{"formula": "BaSm2PdO5", "sg": "Pnma", "xc": "r2SCAN meta-GGA", "remark": "4f moments left out", "net magnetization [μB per atom]": 0.0}
{"formula": "PtSi2", "sg": "Fm-3m", "xc": "G0W0 from r2SCAN", "G0W0 electron lifetime at 2 eV [fs]": 10.4, "G0W0 electron inelastic mean free path at 2 eV [nm]": 7.8, "G0W0 electron inelastic mean free path at 5 eV [nm]": 2.9, "G0W0 quasiparticle lifetime of holes 2 eV below the Fermi level [fs]": 14.3, "hot-hole inelastic mean free path λh at 2 eV from one-shot GW [nm]": 12.1}
{"formula": "LiYSi(0001) slab", "sg": "P6_3/mmc", "xc": "DFT (PBEsol)", "surface energy γ [J/m²]": 1.3}
{"formula": "YS2", "sg": "P2_1/c", "case": "temperature: 300", "xc": "Boltzmann equation in PET-MAD, on a structure that the potential relaxed and DFT didn't", "coherence fraction κC/κL at 300 K (MLIP, BTE) [%]": 7.24, "relative weight of the four-phonon channel in the scattering of phonons that carry heat, from MLIP-based Boltzmann transport at 300 K [%]": 6.7, "phonon mean free path at 50% cumulative lattice thermal conductivity at 300 K (BTE, machine-learning potential) [nm]": 11.4, "lattice contribution to the a-axis thermal conductivity at 300 K (MLFF + BTE) [W m⁻¹ K⁻¹]": 2.62, "MLIP-based phonon thermal conductivity in the b direction at 300 K from Boltzmann transport theory [W m⁻¹ K⁻¹]": 3.29, "phonon thermal conductivity along the c axis at 300 K from the BTE with an ML potential [W m⁻¹ K⁻¹]": 2.73}
{"formula": "BaTlP", "sg": "Pnma", "xc": "r2SCAN meta-GGA", "enthalpy of formation [eV atom⁻¹]": -0.8}
{"formula": "BiTe", "sg": "R-3m", "xc": "r2SCAN+rVV10", "net magnetization [μB per atom]": 0.0}
{"formula": "Zn3Ga4N6(031) slab", "sg": "Pnnm", "xc": "r2SCAN meta-GGA", "VBM depth below vacuum [eV]": 5.4}
{"formula": "CsTaI6(133) slab", "sg": "C2/c", "xc": "r2SCAN+rVV10", "surface energy γ [J/m²]": 0.2}